| formula | space group | system | method | remark | result |
|---|---|---|---|---|---|
| In$_{5}$CoY | No. 123 | - | MACE-MPA-0 (machine-learned potential) | - | formation energy per atom -0.26 eV per atom |
| Lu$_{2}$Sr$_{3}$O$_{5}$Te | No. 123 | - | GGA-PBEsol | - | formation energy per atom -2.94 eV per atom |
| NbZr$_{4}$ScSi$_{4}$ | No. 83 | - | WC | - | D(E) averaged from about 0.2 eV below to about 0.2 eV above E$_{F}$ 0.783 states/eV per atom |
| Pb$_{4}$Se$_{2}$STe | No. 8 | uniaxially strained by +2% along [001], zero transverse strain | HISS+SOC | doubtful: the k-points may have missed a band edge, or a crossing of bands | theoretical electronic band gap 0.87 eV |
| beta-InCl | No. 63 | - | HSE | - | theoretical electronic band gap 1.97 eV |
| L12 FeNi$_{3}$ | - | (001) in-plane biaxial strain of +1.2% | GGA-PBEsol | - | theoretical electronic band gap 0.00 eV |
| SnCuAuZr | No. 216 | - | r²SCAN | doubtful | mean Fermi speed 4.586 10⁵ m/s |
| SnHg2ZnS4 | I-42m | - | PBEsol0+SOC | - | volume 24.8 A^3/atom |
| Pd$_{8}$Te | No. 139 | - | optB88-vdW | - | D(E) averaged from about 0.2 eV below to about 0.2 eV above E$_{F}$ 1.056 states/eV per atom |
| GaCa$_{3}$O | No. 221 | - | MACE-MPA-0 (machine-learned potential) | - | lowest optical phonon frequency at Γ (imaginary shown as negative) 91.95 cm-1 |
| MnZnSi | P4/nmm | - | DFT-LDA | not the ground state | D(E) averaged from about 0.2 eV below to about 0.2 eV above E$_{F}$ 0.525 states/eV per atom; spin polarization ratio near the Fermi energy 10.10 %; highest spin moment of any atom 1.702 μB |
| HfSi$_{7}$ | No. 225 | - | OFR2 | - | theoretical electronic band gap 0.00 eV |
| NiAgMo$_{6}$ | No. 200 | - | HSE | - | longitudinal wave velocity of the polycrystalline aggregate 6.007 km/s; transverse sound velocity v$_{t}$ of the polycrystalline aggregate 2.979 km/s; Debye temperature Θ$_{D}$ from the average sound velocity 404.6 K |
| ZrLiNO | No. 59 | - | r2SCAN+D3(BJ) | - | volume 10.8 A^3/atom |
| YLu3C2F4 | Cm | - | GGA-PBEsol | doubtful | m$_{e}$* 0.53 m₀ |
| NiCo$_{3}$Rh$_{2}$ | No. 12 | ε_[001] = -1%, uniaxial | r²SCAN | - | lowest optical phonon frequency at Γ (imaginary shown as negative) 121.2 cm-1 |
| Pd$_{2}$CoAuAs$_{2}$ | No. 115 | - | AM05 | - | total magnetic moment per atom 0.24 Bohr magnetons per atom |
| ordered Sr$_{0.2}$Ca$_{0.8}$O | No. 12 | (001) in-plane biaxial strain of +1.6% | GGA-PBEsol | - | volume 14.5 A^3/atom |
| SnIrTiLi | No. 216 | - | GGA-PBEsol | - | bulk modulus K 157 GPa |
| BiKCsF$_{6}$ | No. 156 | - | AM05 | doubtful: the cell and its end members may not have kept one structure | ΔH$_{mix}$ relative to Cs$_{2}$BiF$_{6}$ (P$\bar{3}$m1) and K$_{2}$BiF$_{6}$ (P$\bar{3}$m1) 10.17 meV atom⁻¹ |
| Cd$_{4}$S$_{2}$SeTe | No. 160 | - | Stillinger-Weber (force field) | without LO-TO splitting | highest optical phonon frequency at Γ 361 cm-1 |
| SrCaY2Au4Zn4 | C2/m | +2.4% biaxial strain in the (001) plane | GGA-PBEsol | - | volume 22.1 A^3/atom |
| BaSrZnAs2 | Cmc21 | - | r²SCAN | without LO-TO splitting | highest optical phonon frequency at Γ 187 cm-1 |
| Rh$_{2}$NbHf$_{3}$ | No. 123 | - | GGA-PBEsol | - | ρ 13.11 g cm⁻³; mean nearest-neighbour distance 2.819 Å; cell parameter a 3.273 Å; c-axis lattice parameter 9.866 Å; average Nb-site bond length (14 nearest neighbors) 3.076 Å |